{"compound": "wurtzite-derived orthorhombic ZnSnN2", "space_group": "Pna21, No. 33", "method": "r2SCAN", "highest zone-centre vibration of the computed cell [cm⁻¹]": 666.9}
{"compound": "CuAgCdSnS2Se2", "space_group": "P1, No. 1", "method": "r2SCAN", "highest zone-centre vibration of the computed cell [cm⁻¹]": 322.7, "energy of mixing from Ag2CdSnS2Se2 and Cu2CdSnS2Se2 in the C2 structure [meV/atom]": -1.395}
{"compound": "Tl2Cu6Se3S", "space_group": "Cm, No. 8", "method": "r2SCAN", "highest zone-centre vibration of the computed cell [cm⁻¹]": 284.8}
{"compound": "CsKPtC2", "space_group": "P3m1, No. 156", "method": "HSE06", "highest zone-centre vibration of the computed cell [cm⁻¹]": 1895}
{"compound": "MoOBr4", "space_group": "P1, No. 1", "method": "r2SCAN+D3(BJ)", "highest zone-centre vibration of the computed cell [cm⁻¹]": 965.7}
{"compound": "La4O4BrClI2", "space_group": "I4mm", "method": "HSE06", "highest zone-centre vibration of the computed cell [cm⁻¹]": 539.3, "energy of mixing from La2O2ClI and La2O2BrI in the P4mm structure [meV/atom]": 1.181}
{"compound": "GaPGeS", "space_group": "P3m1, No. 156", "method": "LDA", "highest zone-centre vibration of the computed cell [cm⁻¹]": 384.2}
{"compound": "ZrTe", "space_group": "P4/nmm", "method": "SevenNet-l3i5 (machine-learned potential)", "highest zone-centre vibration of the computed cell [cm⁻¹]": 155.6}
{"compound": "BaYAg4", "space_group": "C2/m, No. 12", "method": "PET-OMat-S (machine-learned potential)", "highest zone-centre vibration of the computed cell [cm⁻¹]": 144.2}
{"compound": "CuAgB2S2Se2", "space_group": "C2, No. 5", "method": "PET-OMat-S (machine-learned potential)", "highest zone-centre vibration of the computed cell [cm⁻¹]": 624.7, "energy of mixing from CuBSSe and AgBSSe in the I212121 structure [meV/atom]": 26.82}
{"compound": "ZrSe2", "space_group": "R-3m, No. 166", "method": "r2SCAN+D3(BJ)", "highest zone-centre vibration of the computed cell [cm⁻¹]": 260.7}
{"compound": "Rb4HI3", "space_group": "Cmmm, No. 65", "method": "r2SCAN", "highest zone-centre vibration of the computed cell [cm⁻¹]": 361.8}
{"compound": "RhSn2", "space_group": "I4/mcm, No. 140", "method": "PBEsol", "highest zone-centre vibration of the computed cell [cm⁻¹]": 234.6}
{"compound": "Ba2OsO6", "space_group": "P-3m1", "method": "r2SCAN", "highest zone-centre vibration of the computed cell [cm⁻¹]": 807.6}
{"compound": "PInO3", "space_group": "Cmc21", "method": "r2SCAN", "highest zone-centre vibration of the computed cell [cm⁻¹]": 1064}
{"compound": "SnSiS2Te2", "space_group": "P21, No. 4", "method": "r2SCAN+D3(BJ)", "highest zone-centre vibration of the computed cell [cm⁻¹]": 525.8, "energy of mixing from SiSTe and SnSTe in the P21/c structure [meV/atom]": -0.275}
{"compound": "Ba4CuAuO4Cl2", "space_group": "C2/m, No. 12", "method": "LDA+U", "highest zone-centre vibration of the computed cell [cm⁻¹]": 651.4, "energy of mixing from Ba2AuO2Cl and Ba2CuO2Cl in the R-3m structure [meV/atom]": 0.306}
{"compound": "Rb3K3Hg3Te2Se", "space_group": "Imm2, No. 44", "method": "PET-OMAD-S+D3(BJ) (machine-learned potential)", "highest zone-centre vibration of the computed cell [cm⁻¹]": 132.5, "energy of mixing from RbKHgTe and RbKHgSe in the F-43m structure [meV/atom]": -4.220}
{"compound": "Pb4SbSe2Br", "space_group": "I4/mmm, No. 139", "method": "HSE06", "highest zone-centre vibration of the computed cell [cm⁻¹]": 137.5}
{"compound": "ordered GaSb0.5As0.5", "space_group": "Cm, No. 8", "method": "MACE-MPA-0 (machine-learned potential)", "highest zone-centre vibration of the computed cell [cm⁻¹]": 228.0, "energy of mixing from GaAs and GaSb in the P63mc structure [meV/atom]": 27.34}
{"compound": "HfZrTiS2Se4", "space_group": "Cm, No. 8", "method": "rVV10", "highest zone-centre vibration of the computed cell [cm⁻¹]": 300.8}
{"compound": "PbSnSeTe", "space_group": "P21/m", "method": "PBEsol", "remark": "doubtful: differences from other cells or methods may come from unequal k-meshes, smearings or other settings", "highest zone-centre vibration of the computed cell [cm⁻¹]": 122.3}
{"compound": "Zr5TaPd2Zn4", "space_group": "I4/mmm, No. 139", "method": "PET-MAD-S 1.6 (machine-learned potential)", "highest zone-centre vibration of the computed cell [cm⁻¹]": 222.1}
{"compound": "Ca4Si2SeS7", "space_group": "Pm, No. 6", "method": "PET-OMat-S (machine-learned potential)", "highest zone-centre vibration of the computed cell [cm⁻¹]": 522.4, "energy of mixing from Ca2SiS4 and Ca2SiSe4 in the Ama2 structure [meV/atom]": 11.49}